Calculated properties

[transition-state theory on r²SCAN+rVV10] clean Cu(111), tetraisopropoxohafnium adsorbed on a full inhibitor layer of aniline (bound by aniline → C6H6N* + ½ H2; 5.4 per nm²), simulation cell cross-section 1.48 nm² (remark: not checked against measurements; with estimated vibrations): log10(k_des/s⁻¹) for molecular desorption at 150 °C = 11.6
[transition-state theory on optB88-vdW//r²SCAN+rVV10] clean Mo(110), MoO2Cl2 adsorbed on a full inhibitor layer of 1-hexyne (bound by BuCCH → C6H9* + ½ H2; 5.9 per nm²), simulation cell cross-section 1.54 nm² (remark: not checked against measurements; with estimated vibrations): log10(k_des/s⁻¹) for molecular desorption at 250 °C = 12.6
[transition-state theory on optB88-vdW//r²SCAN+rVV10] bare W(110), tetrakis(ethylmethylamido)hafnium adsorbed on a full inhibitor layer of butylphosphonic acid (bound by BuPO3H2 → PC4H10O3* + ½ H2; 5.4 per nm²), 1.48 nm² cell (remark: not checked against measurements; with estimated vibrations): log10(k_des/s⁻¹) for molecular desorption at 150 °C = 9.9, log10(k_des/s⁻¹) for molecular desorption at 250 °C = 12.0
[transition-state theory on r²SCAN+rVV10] bare Ru(0001), (cyclopentadienyl)tris(dimethylamido)hafnium adsorbed on a full inhibitor layer of acetic acid (bound by AcOH → C2H3O2* + ½ H2; 7.6 per nm²), less one molecule per cell,, 1.57 nm² cell (remark: not checked against measurements; with estimated vibrations): log10(k_des/s⁻¹) for molecular desorption at 150 °C = 12.6